| formula | space group | system | functional | remark | formation energy [eV] |
|---|---|---|---|---|---|
| lanthanum rhodium aluminum germanide La<sub>2</sub>Rh<sub>4</sub>AlGe<sub>3</sub> | P-4m2 | neutral aluminum interstitial, 30-atom supercell, referenced to the pure elements | HSE06 | doubtful: it includes the strain energy of another functional's geometry | 1.39 |
| barium lead tin oxide Ba<sub>3</sub>PbSn<sub>2</sub>O<sub>9</sub> | P-3m1 | neutral vacant barium site (site 2 of 2), 30-atom supercell, referenced to the pure elements | vdW-DF-cx | doubtful: it includes the strain energy of another functional's geometry | 10.13 |
| rubidium thorium silver selenide Rb<sub>2</sub>ThAg<sub>2</sub>Se<sub>4</sub> | C2/m | neutral vacant silver site, 27-atom supercell, referenced to the pure elements | HSE06 | doubtful: it includes the strain energy of another functional's geometry | 1.51 |
| NbWGeSi3 | P4mm | neutral W vacancy, 24-atom cell, from the pure elements | LDA | doubtful: it includes the strain energy of another functional's geometry | 3.76 |
| Cs<sub>2</sub>IrClBr<sub>5</sub> | I4mm | neutral vacant bromine site (site 1 of 2), 36-atom supercell, referenced to the pure elements | r²SCAN | - | 1.41 |
| ordered Hf<sub>0.5</sub>Ti<sub>1.5</sub>CN | R-3m | neutral vacant titanium site (next to 3 C and 3 N), 32-atom supercell, referenced to the pure elements | r²SCAN | - | 6.14 |
| Zr2NbSi2 | P4/mbm | neutral Nb-on-Zr antisite, 30-atom cell, from the pure elements | r²SCAN+D3(BJ)-ATM | - | 0.53 |
| GaB4P4Sb | I-4 | neutral Ga-on-Sb antisite, 40-atom cell, from the pure elements | r²SCAN | - | 1.62 |
| Zr<sub>2</sub>Al<sub>2</sub>Si<sub>2</sub>C<sub>5</sub> | R-3m | neutral silicon on the zirconium site, 33-atom supercell, referenced to the pure elements | LAK | doubtful: it includes the strain energy of another functional's geometry | 3.93 |
| Cs<sub>2</sub>Se<sub>2</sub>O<sub>5</sub> | P1 | neutral vacant oxygen site (site 4 of 5), 27-atom supercell, referenced to the pure elements | PBEsol | - | 2.35 |
| La-Rh-Pt compound La<sub>3</sub>Rh<sub>2</sub>Pt<sub>7</sub> | C2/m | neutral vacant rhodium site, 36-atom supercell, referenced to the pure elements | HSE06 | doubtful: it includes the strain energy of another functional's geometry | 0.98 |
| Nb4AuSiC2 | P-6m2 | neutral Si-on-C antisite, 32-atom cell, from the pure elements | r²SCAN | - | 3.08 |
| La<sub>2</sub>Cl<sub>5</sub>At | Pm | neutral vacant chlorine site (site 5 of 5), 32-atom supercell, referenced to the pure elements | r²SCAN | - | 4.24 |
| Cs<sub>2</sub>HfBrI<sub>5</sub> | I4mm | neutral hydrogen interstitial, 36-atom supercell, referenced to the pure elements | PET-OMat-S (machine-learned potential) | - | 1.52 |
| LiInP2O7 | P21 | neutral Li interstitial, 44-atom cell, from the pure elements | MACE-MPA-0 (machine-learned potential) | - | -2.48 |
| In<sub>3</sub>Ga<sub>3</sub>P<sub>5</sub>As | P3m1 | neutral phosphorus on the gallium site (site 2 of 3), 36-atom supercell, referenced to the pure elements | r²SCAN | - | 2.76 |
| Y-Sc-Rh-Pt compound YScRhPt | P4mm | neutral vacant rhodium site, 32-atom supercell, referenced to the pure elements | SevenNet-0 (machine-learned potential) | - | 2.00 |
| Ca-Ag-Zn compound Ca<sub>3</sub>Ag<sub>7</sub>Zn<sub>2</sub> | C2/m | neutral vacant zinc site, 36-atom supercell, referenced to the pure elements | r²SCAN+D3(BJ)-ATM | doubtful: it includes the strain energy of another functional's geometry | 0.73 |
| HfGeO<sub>4</sub> | P2<sub>1</sub>2<sub>1</sub>2 | neutral vacant hafnium site, 24-atom supercell, referenced to the pure elements | SCAN | doubtful: it includes the strain energy of another functional's geometry | 18.60 |
| Sc-Hf-Pt compound Sc<sub>3</sub>HfPt<sub>12</sub> | P4/mmm | neutral vacant platinum site (site 1 of 5), 32-atom supercell, referenced to the pure elements | r²SCAN | - | 2.27 |
| ordered PbS<sub>0.625</sub>Se<sub>0.375</sub> | P-1 | neutral hydrogen interstitial, 32-atom supercell, referenced to the pure elements | HSE06 | doubtful: it includes the strain energy of another functional's geometry | 1.36 |
| hafnium telluride HfTe | P-6m2 | neutral hafnium interstitial, Te-rich environment, 36 atoms per supercell | r²SCAN | - | 7.07 |
| potassium barium antimonide KBaSb | P31m | neutral vacant barium site, 27-atom supercell, referenced to the pure elements | r²SCAN | - | 3.12 |
| magnesium cadmium mercury selenide Mg<sub>2</sub>Cd<sub>4</sub>HgSe<sub>7</sub> | R3m | neutral vacant magnesium site (site 2 of 2), 42-atom supercell, referenced to the pure elements | HSE06 | doubtful: it includes the strain energy of another functional's geometry | 5.86 |